First-principles data

VH (#66)
functional: r2SCAN+rVV10
ΔEf: -0.25 eV per atom